DFT results

Within SevenNet-0 (machine-learned potential), LiRuF<sub>6</sub> in P312 is found to have a single-crystal elastic constant C44 of 4.91 GPa, a Voigt-Reuss-Hill Poisson ratio ν<sub>VRH</sub> of 0.339, a longitudinal sound speed in the polycrystalline material of 3.142 km s⁻¹, a shear sound speed (polycrystalline) of 1.551 km s⁻¹ and an elastic Debye temperature θ<sub>D</sub> of 220.2 K.
Within PET-MAD-S 1.6 (machine-learned potential), KNa<sub>2</sub>LaI<sub>6</sub> in R3 is found to have a single-crystal elastic constant C44 of 6.38 GPa, a Voigt-Reuss-Hill Poisson ratio ν<sub>VRH</sub> of 0.335, a longitudinal sound speed in the polycrystalline material of 2.244 km s⁻¹, a shear sound speed (polycrystalline) of 1.118 km s⁻¹ and an elastic Debye temperature θ<sub>D</sub> of 106.6 K.
Within DFT-PBEsol, Ga<sub>2</sub>Al<sub>2</sub>P<sub>3</sub>Sb in R3m is found to have a single-crystal elastic constant C44 of 35.57 GPa, a Voigt-Reuss-Hill Poisson ratio ν<sub>VRH</sub> of 0.269, a H<sub>V</sub> (empirical estimate) of 5.952 GPa, a longitudinal sound speed in the polycrystalline material of 5.729 km s⁻¹, a shear sound speed (polycrystalline) of 3.220 km s⁻¹ and an elastic Debye temperature θ<sub>D</sub> of 379.1 K.
HfGa<sub>2</sub>Al in I4/mmm was studied in PET-OMat-S (machine-learned potential), where its single-crystal elastic constant C44 equals 65.91 GPa, its Voigt-Reuss-Hill Poisson ratio ν<sub>VRH</sub> equals 0.235, its longitudinal sound speed in the polycrystalline material equals 4.622 km s⁻¹, its shear sound speed (polycrystalline) equals 2.721 km s⁻¹ and its elastic Debye temperature θ<sub>D</sub> equals 347.2 K.
Within PET-MAD-S 1.6 (machine-learned potential), In<sub>2</sub>Al<sub>5</sub>As<sub>4</sub>P<sub>3</sub> in R3m is found to have a single-crystal elastic constant C44 of 33.20 GPa, a Voigt-Reuss-Hill Poisson ratio ν<sub>VRH</sub> of 0.267, a H<sub>V</sub> (empirical estimate) of 5.695 GPa, a longitudinal sound speed in the polycrystalline material of 5.556 km s⁻¹, a shear sound speed (polycrystalline) of 3.131 km s⁻¹ and an elastic Debye temperature θ<sub>D</sub> of 362.9 K.
Within MACE-MPA-0 (machine-learned potential), SrOs<sub>2</sub>O<sub>6</sub> in P-31m is found to have a single-crystal elastic constant C44 of 25.84 GPa, a highest zone-center phonon frequency of the computed cell of 571.6 cm^-1, a Voigt-Reuss-Hill Poisson ratio ν<sub>VRH</sub> of 0.323, a longitudinal sound speed in the polycrystalline material of 4.236 km s⁻¹, a shear sound speed (polycrystalline) of 2.166 km s⁻¹ and an elastic Debye temperature θ<sub>D</sub> of 295.1 K.
Sr<sub>3</sub>BaS<sub>4</sub> in Pm-3m was studied in DFT-PBEsol, where its single-crystal elastic constant C44 equals 23.39 GPa, its Voigt-Reuss-Hill Poisson ratio ν<sub>VRH</sub> equals 0.244, its longitudinal sound speed in the polycrystalline material equals 4.885 km s⁻¹, its shear sound speed (polycrystalline) equals 2.844 km s⁻¹ and its elastic Debye temperature θ<sub>D</sub> equals 309.2 K.
chalcopyrite CdSiSb<sub>2</sub> was studied in PET-OMAD-S (machine-learned potential), where its single-crystal elastic constant C44 equals 29.01 GPa, its Voigt-Reuss-Hill Poisson ratio ν<sub>VRH</sub> equals 0.306, its longitudinal sound speed in the polycrystalline material equals 3.832 km s⁻¹, its shear sound speed (polycrystalline) equals 2.028 km s⁻¹ and its elastic Debye temperature θ<sub>D</sub> equals 217.8 K.
Within PET-MAD-S 1.6 (machine-learned potential), Sc<sub>3</sub>In<sub>4</sub>Si<sub>2</sub> in P-62m is found to have a single-crystal elastic constant C44 of 16.54 GPa, a Voigt-Reuss-Hill Poisson ratio ν<sub>VRH</sub> of 0.378, a longitudinal sound speed in the polycrystalline material of 4.215 km s⁻¹, a shear sound speed (polycrystalline) of 1.868 km s⁻¹ and an elastic Debye temperature θ<sub>D</sub> of 226.7 K.
Nb<sub>2</sub>Ag in P4/nmm was studied in MACE-MPA-0 (machine-learned potential), where its single-crystal elastic constant C44 equals 49.32 GPa, its Voigt-Reuss-Hill Poisson ratio ν<sub>VRH</sub> equals 0.338, its longitudinal sound speed in the polycrystalline material equals 4.524 km s⁻¹, its shear sound speed (polycrystalline) equals 2.239 km s⁻¹ and its elastic Debye temperature θ<sub>D</sub> equals 284.1 K.
Within PET-OMAD-S+D3(BJ) (machine-learned potential), Cs<sub>4</sub>SSe in R-3m is found to have a single-crystal elastic constant C44 of 4.44 GPa, a Voigt-Reuss-Hill Poisson ratio ν<sub>VRH</sub> of 0.399, a longitudinal sound speed in the polycrystalline material of 2.185 km s⁻¹, a shear sound speed (polycrystalline) of 0.896 km s⁻¹ and an elastic Debye temperature θ<sub>D</sub> of 86.63 K.
Within MACE-MPA-0 (machine-learned potential), V<sub>3</sub>InO<sub>6</sub> in R3 is found to have a single-crystal elastic constant C44 of 61.32 GPa, a Voigt-Reuss-Hill Poisson ratio ν<sub>VRH</sub> of 0.359, a longitudinal sound speed in the polycrystalline material of 6.995 km s⁻¹, a shear sound speed (polycrystalline) of 3.276 km s⁻¹ and an elastic Debye temperature θ<sub>D</sub> of 490.4 K.
TlKHgTe in F-43m was studied in DFT-PBEsol, where its single-crystal elastic constant C44 equals 3.86 GPa, its Voigt-Reuss-Hill Poisson ratio ν<sub>VRH</sub> equals 0.406, its longitudinal sound speed in the polycrystalline material equals 1.982 km s⁻¹, its shear sound speed (polycrystalline) equals 0.789 km s⁻¹ and its elastic Debye temperature θ<sub>D</sub> equals 83.96 K.
Within PET-MAD-S 1.6 (machine-learned potential), NaSrAlF<sub>6</sub> in P312 is found to have a single-crystal elastic constant C44 of 40.68 GPa, a Voigt-Reuss-Hill Poisson ratio ν<sub>VRH</sub> of 0.306, a longitudinal sound speed in the polycrystalline material of 5.460 km s⁻¹, a shear sound speed (polycrystalline) of 2.887 km s⁻¹ and an elastic Debye temperature θ<sub>D</sub> of 399.0 K.
Within DFT-r2SCAN, chalcopyrite BeSiAs<sub>2</sub> is found to have a single-crystal elastic constant C44 of 77.74 GPa, a highest zone-center phonon frequency of the computed cell of 554.6 cm^-1, a Voigt-Reuss-Hill Poisson ratio ν<sub>VRH</sub> of 0.198, a longitudinal sound speed in the polycrystalline material of 6.431 km s⁻¹, a shear sound speed (polycrystalline) of 3.947 km s⁻¹ and an elastic Debye temperature θ<sub>D</sub> of 486.3 K.
Within PET-MAD-S 1.6 (machine-learned potential), CuAg<sub>2</sub>Pd in I4/mmm is found to have a single-crystal elastic constant C44 of 76.30 GPa, a Voigt-Reuss-Hill Poisson ratio ν<sub>VRH</sub> of 0.317, a longitudinal sound speed in the polycrystalline material of 4.177 km s⁻¹, a shear sound speed (polycrystalline) of 2.163 km s⁻¹ and an elastic Debye temperature θ<sub>D</sub> of 290.1 K.
Within PET-OMat-S+D3(BJ) (machine-learned potential), Cd<sub>5</sub>S<sub>2</sub>Se<sub>2</sub>Te in R3m is found to have a single-crystal elastic constant C44 of 11.03 GPa, a Voigt-Reuss-Hill Poisson ratio ν<sub>VRH</sub> of 0.375, a longitudinal sound speed in the polycrystalline material of 3.579 km s⁻¹, a shear sound speed (polycrystalline) of 1.602 km s⁻¹ and an elastic Debye temperature θ<sub>D</sub> of 176.5 K.
TaNb<sub>2</sub>N<sub>3</sub> in R32 was studied in PET-OMAD-S (machine-learned potential), where its single-crystal elastic constant C44 equals 189.1 GPa, its Voigt-Reuss-Hill Poisson ratio ν<sub>VRH</sub> equals 0.237, its longitudinal sound speed in the polycrystalline material equals 7.261 km s⁻¹, its shear sound speed (polycrystalline) equals 4.263 km s⁻¹ and its elastic Debye temperature θ<sub>D</sub> equals 639.3 K.
Hf<sub>2</sub>CO in P4/mmm was studied in MACE-MPA-0 (machine-learned potential), where its single-crystal elastic constant C44 equals 89.59 GPa, its Voigt-Reuss-Hill Poisson ratio ν<sub>VRH</sub> equals 0.284, its longitudinal sound speed in the polycrystalline material equals 5.637 km s⁻¹, its shear sound speed (polycrystalline) equals 3.094 km s⁻¹ and its elastic Debye temperature θ<sub>D</sub> equals 449.0 K.
C2InSiZr4 in P-6m2 was studied in SevenNet-0 (machine-learned potential), where its single-crystal elastic constant C44 equals 55.98 GPa, its Voigt-Reuss-Hill Poisson ratio ν<sub>VRH</sub> equals 0.335, its longitudinal sound speed in the polycrystalline material equals 5.620 km s⁻¹, its shear sound speed (polycrystalline) equals 2.797 km s⁻¹ and its elastic Debye temperature θ<sub>D</sub> equals 359.9 K.
Within SevenNet-l3i5 (machine-learned potential), MoRu<sub>3</sub>Al<sub>2</sub> in P4/mmm is found to have a single-crystal elastic constant C44 of 72.03 GPa, a Voigt-Reuss-Hill Poisson ratio ν<sub>VRH</sub> of 0.346, a longitudinal sound speed in the polycrystalline material of 5.441 km s⁻¹, a shear sound speed (polycrystalline) of 2.641 km s⁻¹ and an elastic Debye temperature θ<sub>D</sub> of 364.1 K.
MgScGa6 in P4/mmm was studied in MACE-MPA-0 (machine-learned potential), where its single-crystal elastic constant C44 equals 19.76 GPa, its Voigt-Reuss-Hill Poisson ratio ν<sub>VRH</sub> equals 0.353, its longitudinal sound speed in the polycrystalline material equals 4.037 km s⁻¹, its shear sound speed (polycrystalline) equals 1.922 km s⁻¹ and its elastic Debye temperature θ<sub>D</sub> equals 245.1 K.
Within PET-OMat-S (machine-learned potential), Nb2PtAl3 in P63/mmc is found to have a single-crystal elastic constant C44 of 93.90 GPa, a Voigt-Reuss-Hill Poisson ratio ν<sub>VRH</sub> of 0.242, a longitudinal sound speed in the polycrystalline material of 5.982 km s⁻¹, a shear sound speed (polycrystalline) of 3.489 km s⁻¹ and an elastic Debye temperature θ<sub>D</sub> of 458.6 K.
Within DFT (LDA), RbCsO in F-43m is found to have a single-crystal elastic constant C44 of 1.81 GPa and a Voigt-Reuss-Hill Poisson ratio ν<sub>VRH</sub> of 0.381.
SrIrZnGa in R3m was studied in PET-OMat-S (machine-learned potential), where its single-crystal elastic constant C44 equals 14.97 GPa, its Voigt-Reuss-Hill Poisson ratio ν<sub>VRH</sub> equals 0.332, its longitudinal sound speed in the polycrystalline material equals 3.475 km s⁻¹, its shear sound speed (polycrystalline) equals 1.743 km s⁻¹ and its elastic Debye temperature θ<sub>D</sub> equals 204.5 K.
Within MACE-MPA-0 (machine-learned potential), LaRh<sub>2</sub>Cu<sub>4</sub> in I4/mmm is found to have a single-crystal elastic constant C44 of 18.73 GPa, a Voigt-Reuss-Hill Poisson ratio ν<sub>VRH</sub> of 0.373, a longitudinal sound speed in the polycrystalline material of 4.192 km s⁻¹, a shear sound speed (polycrystalline) of 1.889 km s⁻¹ and an elastic Debye temperature θ<sub>D</sub> of 253.2 K.
MgAuIn in F-43m was studied in DFT (LDA), where its single-crystal elastic constant C44 equals 24.19 GPa, its Voigt-Reuss-Hill Poisson ratio ν<sub>VRH</sub> equals 0.369, its longitudinal sound speed in the polycrystalline material equals 3.576 km s⁻¹, its shear sound speed (polycrystalline) equals 1.630 km s⁻¹ and its elastic Debye temperature θ<sub>D</sub> equals 197.0 K.
Within PET-MAD-S 1.6 (machine-learned potential), BGa<sub>3</sub>Al<sub>4</sub>N<sub>8</sub> in P3m1 is found to have a single-crystal elastic constant C44 of 101.2 GPa, a Voigt-Reuss-Hill Poisson ratio ν<sub>VRH</sub> of 0.328, a H<sub>V</sub> (empirical estimate) of 11.95 GPa, a longitudinal sound speed in the polycrystalline material of 8.342 km s⁻¹, a shear sound speed (polycrystalline) of 4.217 km s⁻¹ and an elastic Debye temperature θ<sub>D</sub> of 647.8 K.
Within PET-OMat-S (machine-learned potential), TaV<sub>2</sub>W<sub>3</sub>C<sub>3</sub> in P3m1 is found to have a single-crystal elastic constant C44 of 104.8 GPa, a Voigt-Reuss-Hill Poisson ratio ν<sub>VRH</sub> of 0.287, a longitudinal sound speed in the polycrystalline material of 5.745 km s⁻¹, a shear sound speed (polycrystalline) of 3.141 km s⁻¹ and an elastic Debye temperature θ<sub>D</sub> of 451.6 K.
MgZn<sub>4</sub> in I4/m was studied in MACE-MPA-0 (machine-learned potential), where its single-crystal elastic constant C44 equals 10.38 GPa, its Voigt-Reuss-Hill Poisson ratio ν<sub>VRH</sub> equals 0.393, its longitudinal sound speed in the polycrystalline material equals 3.472 km s⁻¹, its shear sound speed (polycrystalline) equals 1.456 km s⁻¹ and its elastic Debye temperature θ<sub>D</sub> equals 194.1 K.
NbWMoO<sub>9</sub> in P3m1 was studied in PET-OMat-S (machine-learned potential), where its single-crystal elastic constant C44 equals 31.53 GPa, its Voigt-Reuss-Hill Poisson ratio ν<sub>VRH</sub> equals 0.373, its longitudinal sound speed in the polycrystalline material equals 6.391 km s⁻¹, its shear sound speed (polycrystalline) equals 2.880 km s⁻¹ and its elastic Debye temperature θ<sub>D</sub> equals 393.3 K.
Within MACE-MPA-0 (machine-learned potential), K<sub>2</sub>BaTa<sub>2</sub>O<sub>7</sub> in I4/mmm is found to have a single-crystal elastic constant C44 of 33.63 GPa, a Voigt-Reuss-Hill Poisson ratio ν<sub>VRH</sub> of 0.263, a longitudinal sound speed in the polycrystalline material of 5.211 km s⁻¹, a shear sound speed (polycrystalline) of 2.956 km s⁻¹ and an elastic Debye temperature θ<sub>D</sub> of 394.0 K.